Computed values

Crystal & Theory & Remark & Result \\
\hline
amorphous Ti65Hf35 oxide & r2SCAN with HSE06's shift & a learned potential made the glass & calculated Tauc gap 4.12 eV; refractive index at 633 nm 2.309 \\
Al26.8Ti11O62.2 glass & r2SCAN with HSE06's shift & a learned potential made the glass & calculated Tauc gap 4.28 eV; refractive index at 633 nm 1.923 \\
amorphous Ta62Sr21Nb17 oxide & r2SCAN with HSE06's shift & a learned potential made the glass & calculated Tauc gap 4.57 eV; refractive index at 633 nm 2.033 \\
Si36.2Ca5.4O19.9N38.6 glass & r2SCAN with HSE06's shift & a learned potential made the glass & calculated Tauc gap 4.90 eV; refractive index at 633 nm 1.854 \\
amorphous La60Si33Hf7 oxide & r2SCAN with HSE06's shift & a learned potential made the glass & calculated Tauc gap 5.75 eV; refractive index at 633 nm 1.901 \\
amorphous Al71Si18K11 oxide & r2SCAN with HSE06's shift & a learned potential made the glass & calculated Tauc gap 5.75 eV; refractive index at 633 nm 1.593 \\
Si17.5La10.2Ti7.4O65 glass & r2SCAN with HSE06's shift & a learned potential made the glass & calculated Tauc gap 4.59 eV; refractive index at 633 nm 1.824 \\
Ta17.6Zr12.8O69.6 glass & r2SCAN with HSE06's shift & a learned potential made the glass & calculated Tauc gap 4.73 eV; refractive index at 633 nm 2.155 \\
arsenic-tellurium-selenium glass (37 at.% As, 29 at.% Te and 34 at.% Se) & r2SCAN with HSE06's shift & a learned potential made the glass; this method failed a lab check: Tauc gap, between like materials & calculated Tauc gap 1.05 eV \\
Si10.7Sr9.9Al8.8Zr8.8O61.9 glass & r2SCAN with HSE06's shift & a learned potential made the glass & calculated Tauc gap 5.62 eV; refractive index at 633 nm 1.747 \\
amorphous Al79Zr21 oxynitride with 25% N & r2SCAN with HSE06's shift & a learned potential made the glass & calculated Tauc gap 4.24 eV; refractive index at 633 nm 1.952 \\
Y24.4Al15.6O60 glass & r2SCAN with HSE06's shift & a learned potential made the glass & calculated Tauc gap 5.47 eV; refractive index at 633 nm 1.884 \\
amorphous Sb58Ge5S37 & r2SCAN with HSE06's shift & a learned potential made the glass; this method failed a lab check: Tauc gap, between like materials & calculated Tauc gap 0.439 eV \\
Hf20.4Y10.7Ta3.5O65.5 glass & r2SCAN with HSE06's shift & a learned potential made the glass & calculated Tauc gap 5.15 eV; refractive index at 633 nm 2.075 \\
amorphous Ge27Sb26Se28S19 & r2SCAN with HSE06's shift & a learned potential made the glass; this method failed a lab check: Tauc gap, between like materials & calculated Tauc gap 0.824 eV \\
Al35.1B8.8O37.1N19.1 glass & r2SCAN with HSE06's shift & a learned potential made the glass & calculated Tauc gap 5.04 eV; refractive index at 633 nm 1.799 \\